{"formula": "MgMnIn4S8", "sg": "R3m", "case": "Sb substituting for S (next to 3 In and 1 Mg), 1 in 16", "xc": "r2SCAN+rVV10", "remark": "not the ground state; doubtful: the moment doesn't fit the electron count, so bands are partly filled on this k-mesh", "net magnetic moment of the simulation cell (spin only) [μ_B]": 9.4, "highest spin magnetic moment among all atomic sites [μ_B]": 4.497}
{"formula": "Rb2KMnF6", "sg": "I4/m", "case": "neutral vacant Rb site, 30-atom cell", "xc": "r²SCAN", "net magnetic moment of the simulation cell (spin only) [μ_B]": 11, "highest spin magnetic moment among all atomic sites [μ_B]": 3.435}
{"formula": "Ba2SrHf2O7", "sg": "I4/mmm", "case": "neutral Hf vacancy, 24-atom cell", "xc": "r2SCAN+D3(BJ)-ATM", "net magnetic moment of the simulation cell (spin only) [μ_B]": 4, "highest spin magnetic moment among all atomic sites [μ_B]": 0.880}
{"formula": "ordered In0.625Al0.375N", "sg": "Pm", "case": "neutral vacant In site (site 1 of 4), 32-atom cell", "xc": "r²SCAN", "net magnetic moment of the simulation cell (spin only) [μ_B]": 3, "highest spin magnetic moment among all atomic sites [μ_B]": 0.625}
{"formula": "La2Y3LuO9", "sg": "P3m1", "case": "neutral H at an interstitial site, 45-atom cell", "xc": "r2SCAN+D3(BJ)-ATM", "net magnetic moment of the simulation cell (spin only) [μ_B]": 1, "highest spin magnetic moment among all atomic sites [μ_B]": 0.072}
{"formula": "Hf3ZrSe5Te3", "sg": "P1", "case": "Nb incorporated on the Hf sublattice (next to 4 Se and 2 Te), 1 in 6", "xc": "r²SCAN", "remark": "doubtful", "net magnetic moment of the simulation cell (spin only) [μ_B]": 0.917, "highest spin magnetic moment among all atomic sites [μ_B]": 0.681}
{"formula": "RbAg3Se2", "sg": "P-3m1", "case": "neutral Se self-interstitial, 36-atom cell", "xc": "GGA-PBEsol", "remark": "doubtful", "net magnetic moment of the simulation cell (spin only) [μ_B]": 0.203, "highest spin magnetic moment among all atomic sites [μ_B]": 0.052}
{"formula": "kesterite CZGeS", "case": "Ir incorporated on the Zn sublattice, 1 in 4", "xc": "LDA", "remark": "doubtful: the moment doesn't fit the electron count, so bands are partly filled on this k-mesh", "net magnetic moment of the simulation cell (spin only) [μ_B]": 1.254, "highest spin magnetic moment among all atomic sites [μ_B]": 0.514}
{"formula": "Ba3VO5", "sg": "I4/mcm", "case": "neutral Ba self-interstitial, 36-atom cell", "xc": "WC", "net magnetic moment of the simulation cell (spin only) [μ_B]": 6, "highest spin magnetic moment among all atomic sites [μ_B]": 1.482}
{"formula": "LiZrMn2Se6", "sg": "P-3m1", "case": "neutral vacant Se site (next to 3 Zr), 30-atom cell", "xc": "r2SCAN+rVV10", "remark": "doubtful", "net magnetic moment of the simulation cell (spin only) [μ_B]": 21.92}
{"formula": "lanthanum zirconium oxide pyrochlore", "case": "C incorporated on the O sublattice (next to 4 La), 1 in 28", "xc": "PBEsol+SOC", "net magnetic moment of the simulation cell (spin only) [μ_B]": 1.969, "highest spin magnetic moment among all atomic sites [μ_B]": 0.694, "maximum absolute local orbital moment [μ_B]": 0.127}
{"formula": "Ca8AuBi5", "sg": "I-4", "case": "neutral Ca antisite on the Bi site (site 2 of 2), 28-atom cell", "xc": "r²SCAN", "remark": "doubtful", "net magnetic moment of the simulation cell (spin only) [μ_B]": 1}
{"formula": "α-phosphorus(V) nitride", "sg": "C2/c", "case": "Sn incorporated on the P sublattice (site 1 of 2), 1 in 12", "xc": "r²SCAN", "net magnetic moment of the simulation cell (spin only) [μ_B]": 1, "highest spin magnetic moment among all atomic sites [μ_B]": 0.197}
{"formula": "distrontium stannate", "sg": "P42/ncm", "case": "Mn incorporated on the Sn sublattice, 1 in 4", "xc": "vdW-DF2", "net magnetic moment of the simulation cell (spin only) [μ_B]": 3.008, "highest spin magnetic moment among all atomic sites [μ_B]": 2.618}
{"formula": "GaBP2", "sg": "Pmc21", "case": "neutral Ga self-interstitial, 32-atom cell", "xc": "PBEsol+D3", "remark": "doubtful", "net magnetic moment of the simulation cell (spin only) [μ_B]": 0.293, "highest spin magnetic moment among all atomic sites [μ_B]": 0.043}
{"formula": "CoAl11", "sg": "P-3m1", "case": "neutral Al vacancy (site 4 of 6), 48-atom cell", "xc": "MS0", "remark": "doubtful", "net magnetic moment of the simulation cell (spin only) [μ_B]": 3.823}